DFT results

- Al4AgCuIr2 (space group C222): PET-OMat-S (machine-learned potential) lowest optical phonon frequency at Γ (imaginary shown as negative) 86.76 cm^-1
- Mg4CsPAs2 (space group P4/mmm), -2% biaxial strain parallel to (100): HSE06 hybrid DFT lowest optical phonon frequency at Γ (imaginary shown as negative) 45.63 cm^-1
- NaLaOTe (space group P4/nmm), same cell size and shape as LaNaOSe: SevenNet-l3i5 (machine-learned potential) lowest optical phonon frequency at Γ (imaginary shown as negative) 69.51 cm^-1
- gallium ferrite (space group P63/mmc): CHGNet 0.3.0 (machine-learned potential) (remark: not the ground state) lowest optical phonon frequency at Γ (imaginary shown as negative) 76.64 cm^-1
- AlMgTlCl6 (space group P312): vdW-DF2 lowest optical phonon frequency at Γ (imaginary shown as negative) 45.15 cm^-1
- AcCsTeSe (space group R3m), +0.5% uniaxial deformation along [11-20]: r2SCAN meta-GGA lowest optical phonon frequency at Γ (imaginary shown as negative) 45.69 cm^-1, orientationally averaged electronic relative permittivity εr,∞ 4.769, n_avg (long-wavelength limit, mean over directions) 2.184
- HfSTe (space group P63mc): rVV10 lowest optical phonon frequency at Γ (imaginary shown as negative) 17.63 cm^-1
- sodium ozonide (space group P21), -0.5% uniaxial deformation along [001]: r2SCAN meta-GGA lowest optical phonon frequency at Γ (imaginary shown as negative) 78.76 cm^-1
- B8 aluminium phosphide, P = 4 GPa: r2SCAN meta-GGA lowest optical phonon frequency at Γ (imaginary shown as negative) 201.8 cm^-1
- PbSn2Si (space group P-6m2), -1% uniaxial deformation along [0001]: GGA-PBEsol lowest optical phonon frequency at Γ (imaginary shown as negative) 17.18 cm^-1
- Al2InNP2 (space group Imm2): GGA-PBEsol lowest optical phonon frequency at Γ (imaginary shown as negative) 121.6 cm^-1
- InAuCu (space group Imma): PET-OMat-S (machine-learned potential) lowest optical phonon frequency at Γ (imaginary shown as negative) -29.59 cm^-1